First-principles data

compound & space group & case & theory & remark & ionization energy [eV] \\
\hline
PbSnS$_2$ & No. 11 & (001) surface plane & r2SCAN+rVV10 & - & 3.9 \\
CdGa$_4$As$_4$S & No. 160 & (11$\bar{2}$0) surface plane & r2SCAN+rVV10 & - & 5.3 \\
SrGd2O4 & Pnma & (001) surface & r2SCAN+rVV10 & - & 5.2 \\
SrTi$_2$O$_5$ & No. 63 & (010) surface plane & r²SCAN & - & 6.1 \\
AuIn$_5$Te$_8$ & No. 111 & (001) surface plane & r2SCAN+rVV10 & - & 5.3 \\
orthorhombic NdVO$_3$ & - & (121) surface plane & r²SCAN & 4f levels left out & 3.9 \\
calcite-type GaBO$_3$ & No. 167 & (10$\bar{1}$4) surface plane & r²SCAN & - & 7.8 \\
NaInS$_2$ & No. 33 & (010) surface plane & r²SCAN & - & 6.1 \\